First-principles data

| crystal | space group | system | functional | remark | result |
|---|---|---|---|---|---|
| cubic Y2O3 | Ia-3 | Al on Y's site next to Zr on Y's site, in its lowest form at each charge | HSE06 | the supercell may bias an open shell's anisotropy; not checked against measurements | (dE_f/dε_∥)_min over orientations, (001) biaxial strain, tension positive, q = +2, EF = E_VBM 145 meV/%; maximum dE_f/dε over defect orientations for biaxial tensile strain in the (001) plane, q = +2, EF at the VBM 190 meV/%; strain derivative of the defect formation energy for uniaxial stress along [110] (tensile strain positive), charge state +2, EF at the VBM, minimum over defect orientations 44 meV/%; formation energy change per unit tensile strain under [110] uniaxial stress, highest value over orientations, q = +2, EF at the valence band maximum 88 meV/% |
| beta-gallium oxide | - | nearest-neighbor Fe(Ga)–Cl(O) pair, most stable geometry for each charge state | HSE06 | the supercell may bias an open shell's anisotropy; not checked against measurements | biaxial strain coefficient of the formation energy, (001) plane, tensile strain positive, charge state q = 0 -182 meV/%; dE_f/dε (uniaxial stress ∥ [100], tensile ε > 0, q = 0) -30 meV/% |
| monoclinic hafnium oxide | P21/c | nearest-neighbor Nb(Hf)–C(O) pair, most stable geometry for each charge state | DD-r²SCAN | the supercell may bias an open shell's anisotropy; not checked against measurements | sensitivity of the defect formation energy to biaxial tensile strain in the (001) plane, charge state -2, electron chemical potential at the VBM -116 meV/%; ∂E_form/∂ε for [100] uniaxial loading with free lateral relaxation, tensile strain positive, charge -2, Fermi energy at the VBM -131 meV/% |